DFT results

Ba$_{2}$HfMnSe$_{5}$ [Cmc2$_{1}$, no. 36] / r²SCAN+rVV10 / root mean square displacement (RMSD) of Ba along the crystallographic a axis at 298 K 0.094 angstrom / root-mean-square displacement of barium atoms along b at 298 K 0.117 angstrom / 298 K rms displacement ⟨u_c²⟩^(1/2) of barium atoms 0.124 angstrom / root mean square displacement (RMSD) of Mn along the crystallographic a axis at 298 K 0.116 angstrom / root-mean-square displacement of manganese atoms along b at 298 K 0.130 angstrom / 298 K rms displacement ⟨u_c²⟩^(1/2) of manganese atoms 0.122 angstrom
SrRh2Ge2 [I4/mmm] / r2SCAN / 298 K rms displacement ⟨u_c²⟩^(1/2) of strontium atoms 0.087 angstrom / root mean square atomic displacement (Sr, ⊥ c, 298 K) 0.086 angstrom / 298 K rms displacement ⟨u_c²⟩^(1/2) of rhodium atoms 0.082 angstrom / root mean square atomic displacement (Rh, ⊥ c, 298 K) 0.065 angstrom / 298 K rms displacement ⟨u_c²⟩^(1/2) of germanium atoms 0.088 angstrom / root mean square atomic displacement (Ge, ⊥ c, 298 K) 0.071 angstrom
AgInS$_{4}$Zr [Imma, no. 74] / r2SCAN / root mean square displacement (RMSD) of Zr along the crystallographic a axis at 298 K 0.110 angstrom / root-mean-square displacement of zirconium atoms along b at 298 K 0.133 angstrom / 298 K rms displacement ⟨u_c²⟩^(1/2) of zirconium atoms 0.127 angstrom / root mean square displacement (RMSD) of S along the crystallographic a axis at 298 K 0.104 angstrom / root-mean-square displacement of sulfur atoms along b at 298 K 0.103 angstrom / 298 K rms displacement ⟨u_c²⟩^(1/2) of sulfur atoms 0.109 angstrom
aravaipaite (Pb$_{3}$AlF$_{9}$·H$_{2}$O) [P$\bar{1}$, no. 2] / r2SCAN / root mean square displacement (RMSD) of O along the crystallographic a axis at 298 K 0.122 angstrom / root-mean-square displacement of oxygen atoms along b at 298 K 0.135 angstrom / 298 K rms displacement ⟨u_c²⟩^(1/2) of oxygen atoms 0.134 angstrom / root mean square displacement (RMSD) of H along the crystallographic a axis at 298 K 0.162 angstrom / root-mean-square displacement of hydrogen atoms along b at 298 K 0.182 angstrom / 298 K rms displacement ⟨u_c²⟩^(1/2) of hydrogen atoms 0.192 angstrom
Ag$_{2}$GeO$_{6}$Sc$_{2}$ [C2/m, no. 12] / r2SCAN / root mean square displacement (RMSD) of Ge along the crystallographic a axis at 298 K 0.062 angstrom / root-mean-square displacement of germanium atoms along b at 298 K 0.063 angstrom / 298 K rms displacement ⟨u_c²⟩^(1/2) of germanium atoms 0.085 angstrom / root mean square displacement (RMSD) of O along the crystallographic a axis at 298 K 0.080 angstrom / root-mean-square displacement of oxygen atoms along b at 298 K 0.079 angstrom / 298 K rms displacement ⟨u_c²⟩^(1/2) of oxygen atoms 0.092 angstrom
Cs2LiGaF6 [P-3m1] / r2SCAN / 298 K rms displacement ⟨u_c²⟩^(1/2) of fluorine atoms 0.135 angstrom / root mean square atomic displacement (F, ⊥ c, 298 K) 0.141 angstrom
CH5FO4PSc [P212121] / r²SCAN+rVV10 / root mean square displacement (RMSD) of C along the crystallographic a axis at 298 K 0.172 angstrom / root-mean-square displacement of carbon atoms along b at 298 K 0.119 angstrom / 298 K rms displacement ⟨u_c²⟩^(1/2) of carbon atoms 0.139 angstrom / root mean square displacement (RMSD) of P along the crystallographic a axis at 298 K 0.104 angstrom / root-mean-square displacement of phosphorus atoms along b at 298 K 0.092 angstrom / 298 K rms displacement ⟨u_c²⟩^(1/2) of phosphorus atoms 0.096 angstrom
Rb$_{2}$Co(H$_{2}$P$_{2}$O$_{7}$)$_{2}$·2H$_{2}$O [P$\bar{1}$, no. 2] / r²SCAN+U / root mean square displacement (RMSD) of Rb along the crystallographic a axis at 298 K 0.162 angstrom / root-mean-square displacement of rubidium atoms along b at 298 K 0.165 angstrom / 298 K rms displacement ⟨u_c²⟩^(1/2) of rubidium atoms 0.151 angstrom / root mean square displacement (RMSD) of Co along the crystallographic a axis at 298 K 0.112 angstrom / root-mean-square displacement of cobalt atoms along b at 298 K 0.111 angstrom / 298 K rms displacement ⟨u_c²⟩^(1/2) of cobalt atoms 0.106 angstrom